Computed values

Formula	Symmetry	System	Functional	Remark	Result
Au adatom on free-standing monolayer BiOCl	-	-	r²SCAN+rVV10+SOC	the same atoms are lower as another defect; such values missed their lab check	(−/+) charge transition level above the VBM 2.63 eV; (−/+) charge transition level below the CBM 0.22 eV; ε(+1/-1) vs. vacuum -5.11 eV
4H-SiC	P6_3mc	Mg atom occupying a Si lattice site paired with a Ga atom occupying a Si lattice site (Mg_Si–Ga_Si), lowest formation energy configuration for each q	DFT-HSE06	the spin is unsure; the pair may not be bound; its two charges lie on unlike sites or axes; not checked against measurements	(2−/−) charge transition level above the VBM 1.18 eV; pressure coefficient of the (-1/-2) charge transition level with respect to the valence band edge 3 meV/GPa; pressure coefficient of the depth of the (-1/-2) charge transition level below the conduction band edge -1 meV/GPa
ferroelectric orthorhombic HfO2	-	interstitial Fe atom (Fe_i)	r²SCAN with HSE06 band edges	a lower state may be missing; less sure for a partly filled d or f shell; an unsure finite-size correction; the carriers may be the host's own; a charge may not be stable; the host's gap may be too narrow	(4+/5+) charge transition level above the VBM 0.58 eV; (4+/5+) charge transition level below the CBM 5.50 eV
free-standing 2H-MoS2 monolayer with Mg at the S site	-	-	dielectric-dependent range-separated hybrid r²SCAN	such values missed their lab check	(+/2+) charge transition level above the VBM -0.08 eV; (+/2+) charge transition level below the CBM 2.83 eV; ε(+2/+1) vs. vacuum -6.74 eV; (0/+) charge transition level above the VBM 0.94 eV; (0/+) charge transition level below the CBM 1.81 eV; ε(+1/0) vs. vacuum -5.72 eV